Computed values

According to r²SCAN, a tetragonal CsAgBr2(001) slab (P4/nmm, no. 129) (10.1 Å film) has an ionization potential of 5.39 eV.

At the r²SCAN level, the neutral Bi vacancy in trigonal CoCuSnBi (P3m1, no. 156) (36-atom cell) shows a density of states within about 0.4 eV of the Fermi energy of 0.632 states/eV per atom.

At the LDA level, monoclinic HgGa2S2Se2 (C2, no. 5) shows a calculated largest energy gap near the Fermi level of 1.088 eV and a calculated highest occupied to lowest unoccupied eigenvalue gap of 1.088 eV.

According to OFR2, tetragonal TiGa2 (I41/amd, no. 141) has a density of states within about 0.4 eV of the Fermi energy of 0.409 states/eV per atom.

According to SevenNet-l3i5 (machine-learned potential), substitutional Ga on the Pb site in hexagonal PbZnSe2 (P63mc, no. 186) (1 in 8) (remark: doubtful: it includes the strain energy of another functional's geometry) has a substitution energy E_sub of 0.34 eV.

At the AM05 level, rhombohedral HfInSe2 (R3m, no. 160) shows a density of states within about 0.4 eV of the Fermi energy of 0.397 states/eV per atom.

According to PBEsol+DMFT, a neutral Cr-on-Mn antisite in tetragonal CrMn2Si (P4/mmm, no. 123) (32-atom cell) has a largest long-lived d-shell local moment in the paramagnetic state of 0.256 μ_B and a largest instantaneous d-electron local moment of 1.909 μ_B.

According to rVV10, substitutional P on the S site (site 2 of 4) in hexagonal Nb2MoVS8 (P-6m2, no. 187) (1 in 24) has a substitution energy E_sub of 1.74 eV.